Ti5Cu (P4/mmm) / r²SCAN+SOC / energy of formation: 0.0 eV per atom
Pd3RhCo6 (Amm2) / PBEsol / energy of formation: 0.1 eV per atom
Ti5Pd (Cmmm) / HSE06 (remark: doubtful: it includes the strain energy of another functional's geometry) / energy of formation: -0.2 eV per atom
Mg2CdHgZnS5 (Cm) / BLYP+D3(BJ) / energy of formation: -1.2 eV per atom
KTlPb2Cl6 (R3) / PBEsol / energy of formation: -1.3 eV per atom
TiNb2N3 (Cm) / r²SCAN / energy of formation: -1.4 eV per atom
InSb (I4/m) / MACE-MPA-0 (machine-learned potential) / energy of formation: 0.0 eV per atom [lab value: InSb (cubic, F-43m): formation enthalpy -0.158 eV/atom (298 K)]
beta-platinum(II) iodide (P21/c) / r²SCAN+SOC (remark: doubtful: it includes the strain energy of another functional's geometry) / energy of formation: -0.3 eV per atom [lab value: PtI2 (phase not stated): formation enthalpy -17 kJ/mol (298.15 K)]
AlIn5P6 (P-31m) / r²SCAN / energy of formation: -0.1 eV per atom
Ag2SnSeSTe (Cc) / SOGGA / energy of formation: -0.1 eV per atom
GaGe (Cm) / optB88-vdW (remark: doubtful: it includes the strain energy of another functional's geometry) / energy of formation: 0.1 eV per atom
Li4NBr (R-3m) / RPA@r²SCAN / energy of formation: -0.9 eV per atom
AgNi3AuSn (R3m) / r²SCAN / energy of formation: 0.1 eV per atom
PdAg2Br6 (P-31m) / r²SCAN+rVV10 (remark: doubtful: it includes the strain energy of another functional's geometry) / energy of formation: -0.6 eV per atom
Ba5SeS3Te (Cm) / WC (remark: doubtful: it includes the strain energy of another functional's geometry) / energy of formation: -2.0 eV per atom
Ti4InC2S (P-6m2) / HSE06 (remark: doubtful: it includes the strain energy of another functional's geometry) / energy of formation: -1.1 eV per atom